Calculated properties

Pt2AgGa (I4/mmm, #139)
functional: DFT (LDA)
electronic DOS in a window of about ±0.2 eV centered on the Fermi energy: 0.263 states/eV per atom
Fermi-surface average of v_F: 9.784 10⁵ m/s